Calculated properties

Calculations on a bilayer of GaSe-type Ga2SSe (S-Ga-Ga-Se from the bottom) on H-MoTe2 in AbA BaaB stacking (registry given bottom first, anions in caps, strained to a shared lattice constant a) with HSE06 on r2SCAN+rVV10 geometries (remark: not checked against measurements) yield a valence-band maximum (VBM) at K vs. vacuum above the slab of -5.057 eV, a wavefunction weight on layer 1 from the bottom at the valence band edge E_v of 100 %, a wavefunction weight on layer 2 from the bottom at the valence band edge E_v of 0.00 %, an E_C(K) − E_vac,top of -3.709 eV, a fraction of the CBM state localized on layer 1 from the bottom of 100 % and a fraction of the CBM state localized on layer 2 from the bottom of 0.00 %.
Calculations on parallel-stacked bilayer CdBr2 (AbC AbC) (sites labeled bottom to top, uppercase for anions and lowercase for cations) with LDA (remark: not checked against measurements) yield a VBM relative to the vacuum level above of -7.201 eV and a CBM vs. vacuum (top surface) of -4.216 eV.
Calculations on parallel-stacked bilayer MgBr2 (AbC AbC) (sites labeled bottom to top, uppercase for anions and lowercase for cations) with optB86b-vdW (remark: not checked against measurements) yield a VBM relative to the vacuum level above of -7.444 eV and a CBM vs. vacuum (top surface) of -2.834 eV.
Calculations on a 6-layer stack of BN in Ab Bc Ab Bc Ca Ab stacking (sites labeled bottom to top, uppercase for anions and lowercase for cations) with rev-vdW-DF2 with spin-orbit coupling (remark: not checked against measurements) yield a valence-band maximum (VBM) at K vs. vacuum above the slab of -5.621 eV, a wavefunction weight on layer 1 from the bottom at the valence band edge E_v of 98 %, a wavefunction weight on layer 2 from the bottom at the valence band edge E_v of 0.00 %, a wavefunction weight on layer 3 from the bottom at the valence band edge E_v of 2 %, a wavefunction weight on layer 4 from the bottom at the valence band edge E_v of 0.00 % and a wavefunction weight on layer 5 from the bottom at the valence band edge E_v of 0.00 %.
Calculations on a bilayer of SnSSe (S-Sn-Se from the bottom) on SnS2 in AbC BaC stacking (sites lettered from the bottom, anions in capitals, strained to a common lattice) with rev-vdW-DF2 with spin-orbit coupling (remark: not checked against measurements) yield an E_v(Γ) vs. top-surface vacuum level of -5.896 eV, a wavefunction weight on layer 1 from the bottom at the valence band edge E_v of 0.00 %, a wavefunction weight on layer 2 from the bottom at the valence band edge E_v of 100 %, an energy of the conduction band bottom at M with the top-side vacuum level set to zero of -5.277 eV, a fraction of the CBM state localized on layer 1 from the bottom of 53 % and a fraction of the CBM state localized on layer 2 from the bottom of 47 %.
With r2SCAN+rVV10, we obtain for a bilayer of MoSiGeN4 (N-Ge-N-Mo-N-Si-N from the bottom) on MoSiGeN4 (N-Si-N-Mo-N-Ge-N from the bottom) in AbBcBbA BaAcAaB stacking (sites lettered from the bottom, anions in capitals) (remark: not checked against measurements) an E_v(Γ) vs. top-surface vacuum level of -5.156 eV, a wavefunction weight on layer 1 from the bottom at the valence band edge E_v of 50 %, a wavefunction weight on layer 2 from the bottom at the valence band edge E_v of 50 %, an E_C(K) − E_vac,top of -3.806 eV, a fraction of the CBM state localized on layer 1 from the bottom of 50 % and a fraction of the CBM state localized on layer 2 from the bottom of 50 %.
Calculations on a bilayer of GaSe-type GaInS2 (S-Ga-In-S from the bottom) on HfSe2 in AbC AbbA stacking (registry given bottom first, anions in caps, strained to a shared lattice constant a) with r2SCAN+rVV10 (remark: not checked against measurements) yield an E_v(Γ) vs. top-surface vacuum level of -6.226 eV, a wavefunction weight on layer 1 from the bottom at the valence band edge E_v of 100 %, a wavefunction weight on layer 2 from the bottom at the valence band edge E_v of 0.00 %, an energy of the conduction band bottom at M with the top-side vacuum level set to zero of -5.374 eV, a fraction of the CBM state localized on layer 1 from the bottom of 98 % and a fraction of the CBM state localized on layer 2 from the bottom of 2 %.
With LDA, we obtain for a CuInP2Se6 monolayer isostructural with monolayer CuInP2S6 (at -4% biaxial strain, relaxed from a polar start, dipole pointing down) (remark: not checked against measurements; it has no polar well) a VBM relative to the vacuum level above of -4.911 eV and a CBM vs. vacuum (top surface) of -4.175 eV.
With rev-vdW-DF2, we obtain for a HfSe2-supported HfSSe layer (Se-Hf-S bottom to top) in AbC BcA registry (registry given bottom first, anions in caps, strained to a shared lattice constant a) (remark: not checked against measurements) a VBM relative to the vacuum level above of -5.540 eV and a CBM vs. vacuum (top surface) of -5.234 eV.
With optB86b-vdW, we obtain for a bilayer of GaSe-type GaInSe2 (Se-Ga-In-Se from the bottom) on ZrSe2 in AbC AccA stacking (registry given bottom first, anions in caps, strained to a shared lattice constant a) (remark: not checked against measurements) a VBM relative to the vacuum level above of -6.043 eV and a CBM vs. vacuum (top surface) of -5.472 eV.
With LDA, we obtain for a 5-layer stack of H-MoTe2 in AbA BcB CaC AbA CaC stacking (sites lettered from the bottom, anions in capitals) (remark: not checked against measurements) a VBM relative to the vacuum level above of -4.970 eV and a CBM vs. vacuum (top surface) of -4.254 eV.
Calculations on an α-In2Se3-type monolayer of Ga2S2Se (S-Ga-S-Ga-Se from the bottom) (relaxed from a polar start, fourfold metal below and sixfold above) with r2SCAN+rVV10 (remark: not checked against measurements) yield an E_v(Γ) vs. top-surface vacuum level of -6.349 eV and a CBM energy at the Γ point referenced to the top-surface vacuum level of -4.917 eV.